Simulation summary

Ni at the Zr position in zirconium trisulfide in #11 (1 of 8 replaced) was studied in PBEsol+DMFT, where its max. long-lived d moment (PM state) equals 0.062 Bohr magnetons and its instantaneous d-shell moment (maximum over sites) equals 0.989 Bohr magnetons.

Within LC-ωPBE, Zn<sub>4</sub>Si<sub>3</sub>GeO<sub>12</sub> in #146 is found to have a calculated band gap of 11.06 eV.

A neutral vacancy on the K sublattice in KC<sub>2</sub>N<sub>2</sub>I in #12 (24-atom simulation cell, with respect to the elemental phases) was studied in AM05 (remark: doubtful: it includes the strain energy of another functional's geometry), where its defect formation energy equals 4.98 eV.

Within PBEsol, Li<sub>2</sub>CdTl in #216 is found to have a formation energy of -0.28 eV per atom.

Within MVS, bct tin(101) in #139 (12.8-Å-thick slab) is found to have an average DOS within approximately ±0.2 eV of the Fermi level of 0.532 states/eV per atom.

Y<sub>2</sub>NiP(010) in #38 (11.6-Å-thick slab) was studied in r2SCAN, where its average DOS within approximately ±0.2 eV of the Fermi level equals 0.871 states/eV per atom.

Within PBEsol, a neutral vacancy on the O sublattice in Rb<sub>5</sub>NaO<sub>2</sub>Te in #123 (36-atom simulation cell, with respect to the elemental phases) is found to have a defect formation energy of 2.78 eV.

MnIr<sub>3</sub>(111) in #221 (6.5-Å-thick slab) was studied in BEEF-vdW, where its magnetic moment equals 0.74 μB/atom.

As substituting for P in CaSnP2O8 in C2/m (1 in 6) was studied in AK13, where its calculated largest energy gap near the Fermi level equals 4.532 eV and its calculated occupied-unoccupied gap equals 4.532 eV.

Within PBEsol, PbSn<sub>2</sub>Se<sub>2</sub>Te(11-20) in #156 (6.5-Å-thick slab) is found to have an E<sub>surf</sub> of 0.44 J/m^2.

Within r2SCAN, TaMoCN in #164 is found to have an a of 2.936 angstrom and a c-axis lattice parameter of 11.53 angstrom.

NpPd<sub>3</sub> in #194 was studied in PBEsol, where its magnetic moment equals 0.83 μB/atom.

Within PBEsol, YPd<sub>2</sub>Si(10-10) in #194 (7.3-Å-thick slab) is found to have a workfunction of 3.68 eV.

Within r2SCAN, Ti<sub>2</sub>Rh(110) in #139 (4.3-Å-thick slab) is found to have an average nearest-neighbour interatomic distance of 2.503 angstrom, a height difference between the highest and lowest nuclei in the film of 2.032 angstrom and a shortest interatomic distance of 2.503 angstrom.

V substituting for Sn in CdSnPSb in I212121 (1 in 8) was studied in r²SCAN+rVV10, where its calculated occupied-unoccupied gap equals 0.000 eV.

Ti<sub>2</sub>V<sub>2</sub>Ir in #139 was studied in LDA, where its average DOS within approximately ±0.2 eV of the Fermi level equals 1.017 states/eV per atom.

Sn at the Si position in Mn5Si3-type Y<sub>5</sub>Si<sub>3</sub> (1 of 12 replaced) was studied in r²SCAN+SOC (remark: doubtful: it includes the strain energy of another functional's geometry), where its substitutional energy equals -0.03 eV.

Within SG4, the (10-10) surface of MgScGa in P-62m (6.0 Å film) is found to have a workfunction of 3.09 eV.

A neutral vacancy on the Ge sublattice (next to 1 Ge and 4 Ru) in La<sub>2</sub>Ru<sub>3</sub>RhGe<sub>4</sub> in #115 (30-site supercell) was studied in BEEF-vdW, where its average DOS within approximately ±0.4 eV of the Fermi level equals 0.599 states/eV per atom.

MgAg<sub>2</sub>Sn in #123 was studied in rVV10, where its average DOS within approximately ±0.4 eV of the Fermi level equals 0.305 states/eV per atom.

A neutral Cu vacancy in MoCuAl4 in I4/mmm (24-atom cell) was studied in AM05, where its average DOS within approximately ±0.4 eV of the Fermi level equals 0.183 states/eV per atom.

SnGeS<sub>2</sub>Se<sub>2</sub> in #8 was studied in PBEsol+D3(BJ) (remark: doubtful: differences from other cells or methods may come from unequal k-meshes, smearings or other settings), where its hole effective mass m<sub>h</sub>* harmonically averaged over directions equals 0.556 m₀.

A (001) film of Ta2Rh2In (about 8 Å thick (on the ordered crystal's own axes), with Nb for the outermost Ta) was studied in HSE06, where its average DOS within approximately ±0.2 eV of the Fermi level equals 0.848 states/eV per atom.

Within HSEsol, BaMgCdPAs in #36 is found to have a calculated band gap of 0.75 eV.